(001)-oriented Sr$_{2}$AlO$_{4}$ surface (I4/mmm), film 12.4 angstroms in thickness; HISS (remark: doubtful: it includes the strain energy of another functional's geometry); surface formation energy 0.60 J/m^2
(010)-oriented La$_{6}$GeTe$_{3}$S$_{2}$ surface (C2/m), film 6.4 angstroms in thickness; r²SCAN+D3(BJ)-ATM+SOC (remark: doubtful: it includes the strain energy of another functional's geometry); surface formation energy 0.94 J/m^2
(11-20)-oriented Cd$_{3}$ZnS$_{3}$Te surface (P3m1), film 8.3 angstroms in thickness; HSE06 hybrid DFT; surface formation energy 0.18 J/m^2
(0001)-oriented Pd$_{3}$Ag surface (P6$_{3}$/mmc), film 9.1 angstroms in thickness; r²SCAN+rVV10 (remark: doubtful: it includes the strain energy of another functional's geometry); surface formation energy 1.61 J/m^2
(010)-oriented zirconium ditelluride surface (C2/m), film 3.9 angstroms in thickness; r2SCAN meta-GGA; surface formation energy 0.36 J/m^2
(110)-oriented TaV$_{5}$W$_{4}$ surface (P4/mmm), film 8.7 angstroms in thickness; PET-MAD-S 1.6 (machine-learned potential); surface formation energy 3.25 J/m^2
CaNbO3 (Pnma), (001) surface, 5.5 Å film; r²SCAN+D3(BJ) (remark: doubtful: it includes the strain energy of another functional's geometry); surface formation energy 1.53 J/m^2
(311)-oriented copper germanide surface (Pm-3m), film 11.0 angstroms in thickness; r²SCAN+SOC (remark: doubtful: it includes the strain energy of another functional's geometry); surface formation energy 1.30 J/m^2
hcp Hf (P63/mmc), (0001) surface, 7.5 Å film; DFT (PBEsol); surface formation energy 1.96 J/m^2
(11-20)-oriented MgCd$_{3}$STe$_{3}$ surface (P3m1), film 4.5 angstroms in thickness; DFT-LDA (remark: doubtful: it includes the strain energy of another functional's geometry); surface formation energy 0.37 J/m^2
(010)-oriented BaScAuSe$_{3}$ surface (P2$_{1}$/m), film 4.1 angstroms in thickness; HSE06 hybrid DFT; surface formation energy 0.34 J/m^2
(010)-oriented CdZn$_{3}$S$_{4}$ surface (Cm), film 7.7 angstroms in thickness; PET-MAD-S 1.6 (machine-learned potential); surface formation energy 0.43 J/m^2
Ag2SnSSe2 (Cmc21), (010) surface, 3.6 Å film; r2SCAN meta-GGA; surface formation energy 0.27 J/m^2
TiNiSb (F-43m), (110) surface, 12.5 Å film; MACE-MPA-0 (machine-learned potential); surface formation energy 1.30 J/m^2
(010)-oriented TcP$_{3}$ surface (Pnma), film 6.1 angstroms in thickness; r²SCAN+SOC (remark: doubtful: it includes the strain energy of another functional's geometry); surface formation energy 1.59 J/m^2
(11-20)-oriented VWTaC$_{3}$ surface (P3m1), film 9.2 angstroms in thickness; PET-OMAD-S (machine-learned potential); surface formation energy 2.92 J/m^2